Simulation summary

Q: What does GGA-PBEsol give for the In2GaSb3(010) surface (space group Imm2, #44) (20.3 Å film)?
A: The calculated energy band gap is 0.2 eV.

Task: estimate the r²SCAN result for WSnTeSe3 (space group C2/m).
Answer: E_f -0.3 eV per atom

Task: estimate the LDA result for a 2D sheet of PtTe (space group R-3m, #166) (2 layers).
Answer: WF 4.8 eV

Q: What does WC give for the InSn(010) surface (space group C2/m, #12) (5.1 Å film) (remark: doubtful)?
A: The N(E) within ~0.2 eV of E_F is 0.437 states/eV per atom.